Simulation summary

We ran SevenNet-l3i5 (machine-learned potential) on Sr2TaSnO6 (No. 12) (remark: without LO-TO splitting) and found that its highest Γ-point phonon frequency is 705 1/cm. We ran SevenNet-l3i5 (machine-learned potential) on HfZr2NbO8 (No. 115) and found that its cell volume per atom is 11.5 Å³/atom.